## GeSn2S3Se3 [R3]
r2SCAN+D3(BJ) results
remark: doubtful
harmonic mean of the directional hole effective masses: 0.593 m_e

## KNaMg2As2 [P4mm]
GGA-PBEsol results
remark: doubtful
harmonic mean of the directional hole effective masses: 0.296 m_e

## Ru3As2P10 [P1]
GGA-PBEsol results
remark: doubtful
harmonic mean of the directional hole effective masses: 0.538 m_e

## Ga2Al2Te3Se3 [Cm]
vdW-DF-C09 results
harmonic mean of the directional hole effective masses: 0.335 m_e

## SnGeSi4 [P3m1]
TASK results
harmonic mean of the directional hole effective masses: 0.172 m_e

## Bi4S3SeTe2 [R3m]
r2SCAN+rVV10 results
harmonic mean of the directional hole effective masses: 0.637 m_e

## MgHgTe2 [I-42d]
r2SCAN-L results
harmonic mean of the directional hole effective masses: 0.277 m_e

## Na2PbGeTe4 [I-42m]
r²SCAN results
harmonic mean of the directional hole effective masses: 0.423 m_e
ω_max(Γ) of the simulation cell: 218.8 cm-1

## Ga6PSb5 [Pmm2]
r²SCAN results
harmonic mean of the directional hole effective masses: 0.068 m_e

## Mg2TaN3 [C2/m]
TASK results
harmonic mean of the directional hole effective masses: 0.544 m_e

## In6P2As3Sb [Pmm2]
mTASK results
harmonic mean of the directional hole effective masses: 0.118 m_e

## Mg3Hf2ZrO9 [Cmmm]
AK13 results
remark: doubtful
harmonic mean of the directional hole effective masses: 0.650 m_e

## Cd2ZrO4 [Pbam]
GGA-PBEsol results
remark: doubtful
harmonic mean of the directional hole effective masses: 1.175 m_e

## Pb7S2Se2Te3 [C2/m]
GGA-PBEsol results
remark: doubtful: the gap is so narrow that the bands may be inverted
harmonic mean of the directional hole effective masses: 0.101 m_e

## Cs2SN2 [R-3m]
LDA results
harmonic mean of the directional hole effective masses: 1.545 m_e
polycrystalline shear modulus in the Voigt-Reuss-Hill approximation: 12.07 GPa
polycrystalline Young's modulus (Hill): 30.88 GPa
C11: 40.93 GPa
C12: 16.80 GPa

## Cd5S2Se2Te [Imm2]
r2SCAN+rVV10 results
remark: doubtful
harmonic mean of the directional hole effective masses: 0.290 m_e

## Pb2ZnSe3 [Cc]
r²SCAN results
harmonic mean of the directional hole effective masses: 0.544 m_e

## MgSiF6 [Fm-3m]
r2SCAN+rVV10+SOC results
remark: doubtful
harmonic mean of the directional hole effective masses: 2.772 m_e

## Au3TaS3Te [R3m]
GGA-PBEsol results
harmonic mean of the directional hole effective masses: 0.448 m_e
polycrystalline shear modulus in the Voigt-Reuss-Hill approximation: 20.07 GPa
polycrystalline Young's modulus (Hill): 51.22 GPa
C11: 69.26 GPa
C12: 25.13 GPa

## Li4BrCl3 [Amm2]
GGA-PBEsol results
remark: doubtful
harmonic mean of the directional hole effective masses: 1.539 m_e

## Mg2HfTiN4 [P2/m]
WC results
harmonic mean of the directional hole effective masses: 0.422 m_e

## Tl2ZrCl4I2 [C2/m]
r²SCAN results
harmonic mean of the directional hole effective masses: 0.806 m_e
ω_max(Γ) of the simulation cell: 305.5 cm-1

## La2Al2SeS3 [Pm]
mTASK results
remark: doubtful
harmonic mean of the directional hole effective masses: 0.645 m_e

## Au3TaS4 [P-43m]
LDA results
harmonic mean of the directional hole effective masses: 0.467 m_e
polycrystalline shear modulus in the Voigt-Reuss-Hill approximation: 21.42 GPa
polycrystalline Young's modulus (Hill): 55.50 GPa
C11: 92.17 GPa
C12: 21.70 GPa

## Ga2AlAsSb2 [Imm2]
r²SCAN results
harmonic mean of the directional hole effective masses: 0.135 m_e

## SrH2PbO2Br2 [Cm]
r²SCAN results
harmonic mean of the directional hole effective masses: 1.889 m_e

## BeHgS2 [I-42d]
rMGGAC results
harmonic mean of the directional hole effective masses: 0.627 m_e

## CdPbTeO6 [P312]
LAK results
remark: doubtful
harmonic mean of the directional hole effective masses: 4.837 m_e

## Bi2S2Te [C2/m]
rVV10 results
remark: doubtful: it relaxed to a cell whose proportions differ from the given one's by over 8%
harmonic mean of the directional hole effective masses: 0.587 m_e
polycrystalline shear modulus in the Voigt-Reuss-Hill approximation: 20.53 GPa
polycrystalline Young's modulus (Hill): 52.05 GPa
C11: 79.04 GPa
C12: 27.47 GPa

## Zn7Se2S4Te [Cm]
r²SCAN results
harmonic mean of the directional hole effective masses: 0.395 m_e
ω_max(Γ) of the simulation cell: 325.6 cm-1
mixing energy relative to Zn7Se6Te and Zn7S6Te in the Imm2 structure: 5.245 meV atom⁻¹

## Ca2Ag2SeTeF2 [P4mm]
LDA results
remark: doubtful
harmonic mean of the directional hole effective masses: 0.705 m_e

## BaAl2S4 [I422]
mTASK results
remark: doubtful
harmonic mean of the directional hole effective masses: 2.037 m_e